Computed values

When Mg1 P2 Zn2 (P-3m1) is calculated with r²SCAN, of the electrons alone, at long wavelengths, the refractive index is 3.250 and the birefringence is 0.035.